HfO₂:Ce (Pca2₁, Ce on 6.25% of cation sites), zero pressure, single Hf₃₀Ce₂O₆₄ SQS realization, uniform (no nucleation or domain walls) switching via Pbcm with through-plane O displacement past the cations / r2SCAN+rVV10 (remark: not checked against measurements) / polarisation switching barrier: 163.9 meV per formula unit / energy of the polarization-reversed state with respect to the starting state, for a fixed dopant arrangement: -0.1 meV per formula unit / half of the polarisation reversal 2P_s along the c-axis: 69.2 μC cm⁻²
O vacancy with added N near the interface of orthorhombic Hf0.5Zr0.5O2(100) on amorphous SiO2, orthorhombic Hf₀.₅Zr₀.₅O₂ side, distance to interface 1 = 0.3 Å / HISS (remark: one site in one model; includes a wider rearrangement of the stack; not checked against measurements) / energy released on binding a free N atom, with the defect in charge state +2 both before and after: 1.58 eV / energy released on binding a free N atom, with the defect in charge state +1 both before and after: 4.24 eV
pristine W(110), tetrakis(dimethylamido)hafnium adsorbed on a full inhibitor layer of 3-hexyne (bound by hexyne → C6H9* + ½ H2; 3.4 per nm²), less one molecule per cell,, supercell area of 1.48 nm² / r2SCAN+rVV10 (remark: not checked against measurements) / molecular E_ads, negative for exothermic adsorption: -0.89 eV
V₂B₃ [Cmcm], J ⟂ [100] within the (001) surface plane, single crystal, Fuchs-Sondheimer-type diffuse surfaces with p = 0 / r2SCAN + a Boltzmann size-effect model (remark: not checked against measurements; its bulk resistivity comes from a calculation that missed its lab check) / 295 K resistivity of a 5 nm-thick film: 30.1 μΩ-cm / 295 K resistivity of a 10 nm-thick film: 23.4 μΩ-cm / 295 K resistivity of a 20 nm-thick film: 19.8 μΩ-cm